DFT results

mBEEF run on Pd2V5 (I4/mmm) (remark: doubtful: it includes the strain energy of another functional's geometry) finished: formation enthalpy = -0.2 eV/atom
DFT-r2SCAN run on NiIr5 (Amm2), P = 2 GPa finished: longest center-to-vertex distance in the Ir coordination polyhedron = 2.771 Å, ΔV/V = -0.575 %